{"formula": "first intermediate in the aqueous oxidation of the Si-C bond of Si(OH)F2-CH2SiH3 (a cluster model of SiC or SiCO) by peracetic acid", "case": "3 further explicit waters, etchant at 1 mol/L, multistep oxidation; at this point: adduct", "xc": "B3LYP-D4/C-PCM", "Si(central)–C(leaving) bond length [Å]": 1.870}
{"formula": "amorphous In-Zn oxide (In:Zn = 2:1)", "case": "Zn atom (bonded to 3 O and 1 H; to 4 O without the defect; 1.67 Å from the defect) at an O vacancy holding one H (charge -1; as H on metal; the missing O was bonded to 2 In and 2 Zn; nearest metals Zn at 2.1 Å, Zn at 2.2 Å, In at 2.5 Å, In at 2.5 Å and In at 3.2 Å)", "xc": "r2SCAN meta-GGA", "remark": "such values missed their lab check; a learned potential made the glass; the structure isn't a minimum in HSE06; it may ionize in a larger cell; metals trap two of the electrons, and in HSE06 such forms are almost never as stable as charge +1; includes a lasting rearrangement of the glass", "⁶⁷Zn quadrupole coupling constant (C_Q) [MHz]": -15.9, "quadrupolar asymmetry parameter ηQ": 0.86}
{"formula": "wurtzite AlN", "sg": "P63mc", "case": "Sc on Al's site next to Zr on Al's site, charge 0, spin 1/2, about C1 symmetry, nucleus: Zr with 4 N at 2.04 to 2.12 Å, part of the defect and with the most spin", "xc": "r2SCAN on HSE06 geometries", "Voronoi atomic spin population ρ [electrons]": 0.313}
{"formula": "α-cristobalite SiO2(101) with 4.9 single silanols per nm²", "case": "reaction OH* + CF3COOH → O2CCF3* + H2O (surface group's replacement), 1.63 nm² cell", "xc": "HSE06-D3(BJ)//r2SCAN+rVV10", "remark": "not checked against measurements; a higher saddle may lie on the way; the saddle covers only a later part of the step; the saddle covers only part of the step", "energy barrier of the reverse surface reaction, from adsorbed products [eV]": 0.66}
{"formula": "ordered Hf0.5Zr0.5O2", "sg": "Pc, monoclinic", "case": "(C_O + C_O) complex, polar orthorhombic phase, Hf and Zr in alternate (001) planes, charge -1, spin 1/2, on the O site with 2 Hf and 2 Zr at a mean 2.19 Å and the O site with 2 Hf and 2 Zr at a mean 2.19 Å, about C1 symmetry, nucleus: Hf with 6 O at 2.04 to 2.42 Å and 1 C at 2.56 Å, 2.56 Å from the atom with the most spin", "xc": "HSE06 hybrid DFT", "remark": "hardly checked against measurements for such a metal; this charge is never the stable one; the orbital term is left out, and may be large; the isotropic part lacks core polarization", "smallest-magnitude principal value of the ¹⁷⁷Hf hyperfine tensor [MHz]": 41.1, "principal component of A(¹⁷⁷Hf) with the second-largest magnitude [MHz]": 43.1, "¹⁷⁷Hf HFC principal value Aii (greatest in magnitude) [MHz]": 60.2}
{"formula": "Pbcn GeO2 (001) slab model (α-PbO2 prototype, 6 cation layers, no substrate)", "case": "indices in the a, b, c = 4.3, 5.3, 4.8 Å setting, adsorbate-free", "xc": "one-shot HSE06 on r2SCAN+rVV10 orbitals and geometries", "remark": "not checked against measurements; the k-mesh can miss a band edge", "electron affinity (EA) based on the bulk conduction band edge, averaged over the top and bottom surfaces [eV]": 5.98}
{"formula": "amorphous mixed oxide of indium, gallium and zinc in the atomic proportions 1:2:1", "case": "O atom (bonded to 4 In; 3.28 Å from the defect) at an O vacancy with one H 2.3 Å away (charge -1; as H on metal; the missing O was bonded to 1 In, 2 Ga and 1 Zn; the metals nearest to the vacant site are Ga at 1.6 Å, In at 1.7 Å, Ga at 2.5 Å, Zn at 2.6 Å and In at 3.7 Å)", "xc": "r2SCAN meta-GGA", "remark": "not checked against measurements; a learned potential made the glass; metals trap two of the electrons, and in HSE06 such forms are almost never as stable as charge +1; without the cell's charged background, about 0.2 eV higher per unit of positive charge; with the core hole its sign may differ", "initial-state O 1s core-level shift (CLS) from the mean O binding energy in the defect-free film [eV]": -0.10, "ΔEB(O 1s, initial state) with respect to the same site in the defect-free cell [eV]": -0.07}
{"formula": "gaseous NiCl2(SMe2)", "case": "name: dichloro(dimethyl sulfide)nickel", "xc": "binary-encounter-Bethe (BEB) theory on G0W0 levels//ωB97X-D3(BJ)", "remark": "not checked against measurements", "total electron-impact ionization cross section at 10 eV [Å²]": 0.0119, "total electron-impact ionization cross section at 12 eV [Å²]": 0.642, "total electron-impact ionization cross section at 15 eV [Å²]": 2.82, "total electron-impact ionization cross section at 20 eV [Å²]": 6.84, "total electron-impact ionization cross section at 30 eV [Å²]": 12.7, "total electron-impact ionization cross section at 50 eV [Å²]": 17.8}
{"formula": "copper (Cu)", "sg": "Fm-3m, cubic", "case": "Ge impurity on the (100) surface, surface: vicinal (9 -1 1), unreconstructed, step direction: [011], terrace width: 11.4 Å, line density: 1 Ge per 7.6 Å of step, site: step foot, top layer, substituting Cu", "xc": "DFT (PBEsol)", "remark": "converged only to about 0.04 eV", "work-function shift Δφ with respect to the clean surface [eV]": 0.02}
{"formula": "amorphous gallium-zinc oxide (5:1 Ga:Zn)", "case": "O atom (bonded to 3 Ga; 2.61 Å from the defect) at an O vacancy with two H 2.7 and 4.2 Å away (charge +2; as one H on metal and a hydroxyl; the missing O was bonded to 3 Ga; the metals nearest to the vacant site are Ga at 2.0 Å, Ga at 2.1 Å, Ga at 2.4 Å, Ga at 2.8 Å and Ga at 3.4 Å)", "xc": "LAK on r2SCAN geometries", "remark": "such values missed their lab check; a learned potential made the glass", "nuclear quadrupole coupling constant C_Q of ¹⁷O [MHz]": 4.33}
{"formula": "the aqueous cleavage of the W-O bond of WO2(OH)-OWO2OH (a cluster model of WO3) by acid hydrolysis with H3O⁺", "case": "3 further explicit waters, etchant at 1 mol/L, hydrolysis", "xc": "ωB97M-V/SMD//B3LYP-D4", "remark": "this method missed its lab check; the metal has fewer neighbors than in many solids, so may react far more easily than its film; the metal may hold too few waters; ωB97M-V's barriers on metals are below measured ones; forms with a further bridge, which can be much lower, were left out", "gas-phase electronic contribution to the activation free energy at 25 °C [kJ/mol]": 17.8, "continuum solvation contribution to ΔG‡ at 25 °C [kJ/mol]": 30.1, "ΔZPE term of the free-energy barrier ΔG‡ at 25 °C [kJ/mol]": -4.1, "thermal enthalpy term ΔH‡_therm of the Gibbs energy of activation at 25 °C [kJ/mol]": -1.3, "entropy correction (-TΔS) to the Gibbs activation energy at 25 °C [kJ/mol]": 0.6}
{"formula": "amorphous In-Ga-Zn oxide (In:Ga:Zn = 5:1:3)", "case": "Ga atom (bonded to 5 O; 3.05 Å from the defect) at interstitial H (charge -1; as a hydroxyl; nearest metals Zn at 2.5 Å, Zn at 2.8 Å, In at 2.8 Å, In at 2.8 Å and Zn at 2.8 Å)", "xc": "LAK on r2SCAN geometries", "remark": "such values missed their lab check; a learned potential made the glass; it may ionize in a larger cell; metals trap two of the electrons, and in HSE06 such forms are almost never as stable as charge +1; includes a lasting rearrangement of the glass", "⁷¹Ga C_Q [MHz]": -14.1}
{"formula": "antipolar Pbca phase of Hf0.5Zr0.5O2 with Er substituted on 6.25% of the cation sites and 1.56% of the O sites vacant for charge compensation", "case": "in-plane cell vectors of the polar phase's (111) plane scaled by -2% biaxial strain, own orientation of lowest energy, one special quasi-random Hf15Zr15Er2O63 cell", "xc": "r2SCAN+rVV10", "effective coordination number around Er": 6.4, "average bond length lav of Er [Å]": 2.228, "effective coordination number around Hf": 6.8, "average bond length lav of Hf [Å]": 2.119, "effective coordination number around Zr": 6.7, "average bond length lav of Zr [Å]": 2.131}
{"formula": "heavily aluminum-doped GaN (P63mc, 2.78% of the gallium replaced, 1.2×10²¹ dopant atoms/cm³)", "case": "neutral dopants in a periodic supercell, undoped r2SCAN lattice parameters, without SOC", "xc": "r2SCAN meta-GGA", "remark": "not checked against measurements", "calculated intrinsic band gap of the host material [eV]": 2.327, "calculated doped-supercell band gap (filled to empty bands, sampled k-points) [eV]": 2.372}
{"formula": "osmium monosilicide (OsSi)", "sg": "Pm-3m, cubic", "case": "freestanding 1.46 nm thick membrane with (110) surface orientation, made, 7-layer slab at 300 K, current in the [1-10] direction", "xc": "r2SCAN meta-GGA", "remark": "not checked against measurements", "ballistic conductance divided by width (Gb/W) [G₀/nm]": 7.57, "conductance per unit cross-section in the ballistic limit [×10¹⁵ S/m²]": 0.403, "bulk-normalized ballistic conductance per area": 0.882, "conductivity normalised by its bulk value at the same constant τ": 0.434}
{"formula": "deprotonation of [Hf(C3H2O4)2(H2O)3] to [Hf(C3H2O4)2(OH)(H2O)2]⁻ and H⁺ in aqueous solution", "case": "ligand, in any protonation state: malonate", "xc": "ωB97M-V/C-PCM//B3LYP-D4 with no outer waters and a literature proton hydration energy", "remark": "the same calculation in ωB97M-V/SMD missed its lab check", "−log₁₀ Ka (T = 25 °C)": -5.0}
{"formula": "hexagonal boron nitride", "case": "(Be_B + V_N) complex, at the measured lattice, charge -2, atom: N with 2 B at 1.40 to 1.41 Å and 1 Be at 1.60 Å, 1.6 Å from the defect", "xc": "PBEsol ΔSCF on r2SCAN geometries", "remark": "such values missed their lab check", "ΔBE(N 1s) vs. defect-free bulk [eV]": -3.16}
{"formula": "interstitial H near the interface of pseudomorphic Al0.5Ga0.5N on GaN(0001)", "case": "0.1 Å into the Al0.5Ga0.5N from interface 2, the N face, (000-1), of GaN against Al0.5Ga0.5N, bonded to 1 Ga + 1 N at charge +1, bonded to 2 Al + 1 Ga at charge -1", "xc": "TASK", "remark": "one site in one model; a metastable level in HSE06; the same calculation in HSE06 missed its lab check", "thermodynamic charge transition level ε(0/-1) referenced to the GaN valence band maximum [eV]": 1.21}
{"formula": "H2/Si-terminated TaSi2(10-12) with an H precoverage of 15.7 nm⁻²", "case": "slab area 1.53 × 10⁻¹⁴ cm² per cell", "xc": "rev-vdW-DF2", "remark": "the surface itself rearranges; the layer rearranges into a lower form than its reference; the search may have missed a lower arrangement of the layer", "net Bader charge of the adsorbate [e]": -0.01, "change in surface work function after adsorption [eV]": 0.00, "maximum harmonic vibrational wavenumber of the adsorbate [cm-1]": 4275}
{"formula": "indium phosphide (InP)", "case": "Sc_In, charge-neutral", "xc": "HSE06 (partly with r2SCAN force constants) + T-matrix", "remark": "not checked against measurements", "ν_res, lowest resonant scattering frequency of phonons, sharp or broad, from phase shifts [THz]": 3.0}
{"formula": "diamond cubic Si", "sg": "Fd-3m", "case": "Au on Si's site next to Ga on Si's site, in its lowest form at each charge", "xc": "HSE06 hybrid DFT", "remark": "the spin is unsure", "lowest principal elastic dipole moment at charge 0 (positive sign: defect expands the lattice) [eV]": -1.6, "P2 (q = 0), elastic dipole tensor eigenvalue with P1 ≤ P2 ≤ P3 (positive for expansion) [eV]": 7.7, "largest eigenvalue of the defect force-dipole tensor at charge 0 (positive when the defect expands the lattice) [eV]": 7.7}
{"formula": "cubic yttria", "sg": "Ia-3, cubic", "case": "Sb_Y, Y site surrounded by 6 O atoms averaging 2.28 Å away, m_tot(q = -3) = 1 μB, m_tot(q = -4) = 0 μB", "xc": "HISS", "remark": "it has rearranged away from the named sites; one charge is never the lowest (negative U); the same atoms are lower as another defect; such barriers missed their lab check, and real ones can be far lower", "classical activation energy for electron capture at charge -3, from the CC diagram [eV]": 0.03, "Marcus electron-capture barrier, q = -3 [eV]": 0.03}
{"formula": "polar orthorhombic Hf0.75Zr0.25O2 (space group 29) with cation-site Ga at 12.5% and compensating O vacancies on 3.12% of the O sublattice", "case": "zero stress, single Hf21Zr7Ga4O62 SQS, homogeneous polarization switching via Pbcm, O ions crossing the cation planes", "xc": "r2SCAN+rVV10", "remark": "this method missed its lab check; includes an atom's hop to another site; real films switch at far lower fields", "ideal coercive field from the steepest point of the switching energy profile, forward [MV/cm]": 18.0, "Ec,int from the path's maximum slope, backward direction [MV/cm]": 13.9}
{"formula": "a free-standing (110) film of 6 cation layers cut from tetragonal (P42/nmc) ZrO2", "case": "indexed on a 3.6 × 3.6 × 5.2 Å cell, with 2 × (O added as a peroxide) on each face per 26 Å² cell", "xc": "r2SCAN+rVV10", "remark": "not checked against measurements; it may have no barrier to the lower form; only metastable", "surface energy γ (mean of both faces, relative to the crystal and free O2 at 0 K) [J m⁻²]": 1.95, "E_rel w.r.t. monoclinic P21/c bulk and O2(g) at 0 K [meV per cation]": 596.4, "energy relative to the most stable structure found for this film [meV per cation]": 16, "absolute vacuum-level difference between the two surfaces [eV]": 0.01}
{"formula": "the reaction Al(CH3)3Cl* → Al(CH3)3* + Cl* on Al-terminated Ni2Al3(10-11)", "xc": "RPBE//rev-vdW-DF2", "remark": "this method puts whole depositions too far uphill", "energy of reaction with all species adsorbed separately [eV]": -0.20}
{"formula": "amorphous mixed oxide of indium, gallium and zinc in the atomic proportions 1:4:1", "case": "Ga atom (bonded to 5 O at 1.85 to 2.06 Å), defect-free, melt-quenched sample 7", "xc": "LAK on r2SCAN geometries", "remark": "such values missed their lab check; a learned potential made the glass", "⁷¹Ga C_Q [MHz]": -15.7}
{"formula": "reaction SiH3N(CH3)2* → N(CH3)2* + SiH3* on Si-terminated IrSi(011) (axes b < a < c) precovered with 7.6 Cl per nm²", "case": "slab area 1.57 × 10⁻¹⁴ cm² per cell", "xc": "harmonic transition-state theory on rev-vdW-DF2", "remark": "this method missed its lab check on clean surfaces' barriers; the layer rearranges into a higher form than its reference, and a lower one may exist; may be too fast, as any rise to the separated fragments isn't counted", "log10(reaction probability per collision from the gas) at 300 °C, site blocking by the layer ignored": -19.1}
{"formula": "interstitially incorporated Ge in amorphous TiO2", "case": "electron chemical potential at midgap", "xc": "DD-PBE0 on r2SCAN geometries", "remark": "not checked against measurements; a learned potential made the glass", "energetically favoured charge state [e]": 4}
{"formula": "Rh(CH2CHCH2)3 adsorbed on Rh(100)", "xc": "detailed balance with unit sticking on rev-vdW-DF2", "remark": "this method missed its lab check on binding energies; a bond is so stretched that an adsorbate may be little more than its pieces", "log10(k_des/s⁻¹) at 200 °C": -27.8, "log10(k_des/s⁻¹) at 300 °C": -19.8, "log10(k_des/s⁻¹) at 400 °C": -14.2}
{"formula": "germanium (Ge)", "case": "(V_Ge + O_i) complex, total magnetization (μB): 0 for q = 0, 1 for q = -1", "xc": "r2SCAN meta-GGA", "remark": "depends on the cell's size; this method missed its lab check", "(-/0) thermodynamic transition level above the valence band edge [eV]": 0.15, "(-/0) thermodynamic transition level below the conduction band edge [eV]": 0.30}
{"formula": "the product complex of the gas-phase protolysis Mo((CH3)3CN)2(N(CH3)2)2 + N2H4 → Mo((CH3)3CN)2(N(CH3)2)(NH2NH) + HN(CH3)2", "case": "singlet", "xc": "ωB97X-D3(BJ)", "H–N separation for the bond created by the reaction [Å]": 1.02, "Mayer bond order of the H–N bond formed in the reaction": 0.92}
{"formula": "NO adsorbate on Ir(111) predosed with 1.9 hfac per square nanometre", "case": "1.61 nm² cell, hfac: hexafluoroacetylacetonate", "xc": "RPBE//rev-vdW-DF2", "remark": "the same calculation in rev-vdW-DF2 missed its lab check on clean surfaces; the clean surface's cell may differ in width", "coverage-induced change in adsorption energy from the clean surface (positive if weaker) [eV]": 0.21}